Calculated properties

Ga2Al4O9 (space group P-3c1) by HSE -> computed band gap 6.60 eV
monoclinic Pb₁₆O₁₅S (space group Cm) by HSE06+D3 -> computed band gap 2.46 eV